With PET-OMat-S (machine-learned potential), we obtain for KLaSn₂O₆ (space group Amm2) (+2% biaxial strain in the (010) plane) an elastic strain energy of 8.771 meV per atom and a mean biaxial stress (tension positive) of 4.736 GPa.
Calculations on InBAlN₃ (space group P2₁) (-1.2% uniaxial strain along [010]) with PBEsol yield an elastic strain energy of 1.436 meV per atom and an applied uniaxial stress (σ > 0 for tension) of -3.644 GPa.
With PET-OMat-S+D3(BJ) (machine-learned potential), we obtain for Ga₆AlP₇ (space group R3m) (+3% uniaxial strain along [11-20]) an elastic strain energy of 6.964 meV per atom and an applied uniaxial stress (σ > 0 for tension) of 3.610 GPa.
Calculations on CuTaS₃ (space group Pnma) (+1% biaxial strain in the (001) plane) with PBEsol yield an elastic strain energy of 1.283 meV per atom and a mean biaxial stress (tension positive) of 1.332 GPa.
With MACE-MPA-0 (machine-learned potential), we obtain for ordered Cd₀.₅Zn₀.₅Te (space group R3m) (-1.5% biaxial strain in the (0001) plane) an elastic strain energy of 3.622 meV per atom and a mean biaxial stress (tension positive) of -1.192 GPa.
With PET-MAD-S 1.6 (machine-learned potential), we obtain for Al3B5As8 (space group Cm) (+2% biaxial strain in the (010) plane, other dimensions held) an elastic strain energy of 9.612 meV per atom and a mean biaxial stress (tension positive) of 4.185 GPa.
With MEAM (force field), we obtain for osbornite (TiN) (+3% shear strain between [001] and [110]) an elastic strain energy of 4.917 meV per atom and a stress in shear of 5.505 GPa.
With PET-MAD-S 1.6 (machine-learned potential), we obtain for AgCuNiSn (space group F-43m) (+1.5% biaxial strain in the (001) plane) an elastic strain energy of 0.748 meV per atom and a mean biaxial stress (tension positive) of 0.617 GPa.